GaN [R3m, #160], lattice parameters set to AlN values
functional: MVS
hole conductivity effective mass (directional harmonic mean): 0.500 m_0
observed: unstrained GaN (P63mc): hole mass 0.6 m_e (density-of-states)

GeSe2 [I-42d, #122]
functional: PBEsol
hole conductivity effective mass (directional harmonic mean): 0.386 m_0

C2H8N2 [P2_1/c, #14], external pressure of 1 GPa
functional: rVV10
remark: doubtful: two programs disagree under rVV10
hole conductivity effective mass (directional harmonic mean): 1.134 m_0

Cu2HgSiS2TeSe [P1]
functional: optPBE-vdW
remark: doubtful: the gap is so narrow that the bands may be inverted
hole conductivity effective mass (directional harmonic mean): 0.200 m_0

InGaS3 [Cmc21], +1.2% biaxial strain in the (010) plane
functional: r2SCAN+rVV10
hole conductivity effective mass (directional harmonic mean): 0.796 m_0

BaNiF6 [R-3m, #166], ε_biax = +1.5% in the (0001) plane
functional: LDA
hole conductivity effective mass (directional harmonic mean): 4.828 m_0
elastic strain energy: 2.730 meV atom⁻¹
⟨σ∥⟩ (tension positive): 2.179 GPa

CaAg2S2 [P-3m1], at 20 GPa
functional: r2SCAN
hole conductivity effective mass (directional harmonic mean): 0.485 m_0
median energy of optical excitations: 5.940 eV

C6H12N2Te4 [P-1, #2]
functional: r2SCAN+D3(BJ)
hole conductivity effective mass (directional harmonic mean): 0.872 m_0
median energy of optical excitations: 3.746 eV